DFT results

Within PBEsol, a carbon dopant on a selenium site (site 2 of 3) in wurtz-stannite Cu2CdSiSe4 (1 out of 16) is found to have a theoretical gap between filled and empty levels of 0.000 eV. Neutral antisite antimony on the gallium sublattice (next to 2 As and 2 Sb) in Ga4AsSb3 (P-4m2, #115) (calculated in a cell of 32 atoms) was studied in r2SCAN+D3(BJ), where its theoretical gap between filled and empty levels equals 0.000 eV. Within PBEsol, a germanium dopant on a zinc site in rock-salt ZnO (Fm-3m, #225) (1 out of 16) is found to have a theoretical gap between filled and empty levels of 0.000 eV. HgZn4Se2Te3 (Cm, #8) was studied in optB88-vdW, where its theoretical gap between filled and empty levels equals 0.000 eV. A nickel dopant on a cadmium site in Cu2CdGeTe4 (I-42m, #121) (1 out of 4) was studied in HSE06 (remark: doubtful: the moment doesn't fit the electron count, so bands are partly filled on this k-mesh), where its theoretical gap between filled and empty levels equals 0.000 eV, its net spin moment of the cell equals 1.448 μB and its largest spin moment on one atom equals 1.015 μB. A tellurium dopant on a bromine site in Sc2S2BrI (Pmm2, #25) (1 out of 4) was studied in HSE06+D3(BJ), where its theoretical gap between filled and empty levels equals 1.276 eV, its net spin moment of the cell equals 1 μB and its largest spin moment on one atom equals 0.569 μB. Hg6SeTe5 (Pm, #6) was studied in HSE06, where its theoretical gap between filled and empty levels equals 0.038 eV. Within PBEsol, neutral lithium at an interstitial site in CaInVF6 (P312, #149) (calculated in a cell of 27 atoms) is found to have a theoretical gap between filled and empty levels of 0.000 eV. Within HSE06, an indium dopant on a gold site in K3NaAu2Bi2 (Pm, #6) (1 out of 8) is found to have a theoretical gap between filled and empty levels of 0.000 eV. Within HSE06, a bismuth dopant on a tellurium site in SrLaAgSTe2 (Cmcm, #63) (1 out of 12) is found to have a theoretical gap between filled and empty levels of 0.000 eV. An oxygen dopant on a nitrogen site in pyrite-type GeN2 (Pa-3, #205) (1 out of 16) was studied in LDA, where its theoretical gap between filled and empty levels equals 0.448 eV. Ga6As5Sb (P3m1, #156) was studied in r2SCAN, where its theoretical gap between filled and empty levels equals 0.033 eV. A bismuth dopant on a carbon site in AgNCO (P21/m, #11) (1 out of 8) was studied in HSE06, where its theoretical gap between filled and empty levels equals 1.945 eV, its net spin moment of the cell equals 1 μB and its largest spin moment on one atom equals 0.680 μB. A neutral vacancy on the germanium sublattice (next to 1 Ge, 1 Si and 2 Sn) in Sn3Ge3Si4 (Cm, #8) (calculated in a cell of 30 atoms) was studied in HSE06, where its theoretical gap between filled and empty levels equals 0.000 eV. Within SG4, In5Al3As2Sb6 (Pm, #6) is found to have a theoretical gap between filled and empty levels of 0.000 eV. Within r2SCAN, neutral antisite gallium on the arsenic sublattice (site 5 of 7) in Ga7AlAs7Sb (R3m, #160) (calculated in a cell of 48 atoms) (remark: doubtful: the moment doesn't fit the electron count, so bands are partly filled on this k-mesh) is found to have a theoretical gap between filled and empty levels of 0.000 eV. Neutral antisite indium on the phosphorus sublattice (site 2 of 3) in InGa6P3Sb4 (Cm, #8) (calculated in a cell of 42 atoms) was studied in PBEsol, where its theoretical gap between filled and empty levels equals 0.000 eV. Within HSE06, an antimony dopant on a selenium site in AgCuIn2Se4 (I-42m, #121) (1 out of 16) is found to have a theoretical gap between filled and empty levels of 0.000 eV. A nitrogen dopant on a carbon site (site 4 of 4) in GeSi3C3Sn (C2, #5) (1 out of 12) was studied in BEEF-vdW, where its theoretical gap between filled and empty levels equals 0.000 eV. NaBaAgSnSe4 (I-4) was studied in PBEsol, where its theoretical gap between filled and empty levels equals 0.630 eV. A sodium dopant on a platinum site in pyrite PtN2 (1 out of 8) was studied in r2SCAN-L (remark: doubtful: the moment doesn't fit the electron count, so bands are partly filled on this k-mesh), where its theoretical gap between filled and empty levels equals 0.000 eV. Within MS0, a neutral aluminum interstitial in In3AlAsSb3 (C2, #5) (calculated in a cell of 48 atoms) is found to have a theoretical gap between filled and empty levels of 0.000 eV. Within PBE0, neutral antisite sulfur on the selenium sublattice (site 3 of 3) in Cd5ZnS3Se3 (P3m1, #156) (calculated in a cell of 36 atoms) is found to have a theoretical gap between filled and empty levels of 2.384 eV. Within PBEsol, a neutral N interstitial in In6GaAlN8 (Pm) (32-atom cell) is found to have a theoretical gap between filled and empty levels of 0.000 eV.